Computed values

With r2SCAN, we obtain for ZnAl [P4/mmm, No. 123] a magnetization M of 0.00 μB per atom.
With r2SCAN+rVV10, we obtain for MnBr2 (manganese(II) bromide) [P-3m1, No. 164] a magnetization M of 0.00 μB per atom.
With r2SCAN+rVV10, we obtain for AlHF2 [C2/c, No. 15] a magnetization M of 0.00 μB per atom.
With r2SCAN, we obtain for CuCd3 [P63/mmc] a magnetization M of 0.00 μB per atom.
Calculations on K2WO4 (potassium tungstate) [C2/m, No. 12] with r2SCAN yield a magnetization M of 0.00 μB per atom.
Calculations on Ni2RhCu3Be4 [P4/mmm, No. 123] with r2SCAN yield a magnetization M of 0.00 μB per atom.
Calculations on Y3PdAg2In3 [P-6, No. 174] with r2SCAN yield a magnetization M of 0.00 μB per atom.
With r2SCAN, we obtain for CsLiSc2O4 [R3m, No. 160] a magnetization M of 0.00 μB per atom.
With r2SCAN, we obtain for KPaIr2 [Fm-3m] a magnetization M of 0.00 μB per atom.
Calculations on RbTlO2 [P63/mmc] with r2SCAN+rVV10 yield a magnetization M of 0.00 μB per atom.
With PBEsol, we obtain for LaNiGa2 [Cmcm] a magnetization M of 0.00 μB per atom.
Calculations on KPbBiF6 [Imm2, No. 44] with r2SCAN yield a magnetization M of 0.00 μB per atom.
Calculations on Cu4TiS4 [P-43m, No. 215] with r2SCAN+rVV10 yield a magnetization M of 0.00 μB per atom.
With r2SCAN+rVV10, we obtain for Tl2AlTeI3 [P21, No. 4] a magnetization M of 0.00 μB per atom.
Calculations on PaOs3B [Pm-3m] with r2SCAN yield a magnetization M of 0.00 μB per atom.
Calculations on half-Heusler MgPtSn with r2SCAN yield a magnetization M of 0.00 μB per atom.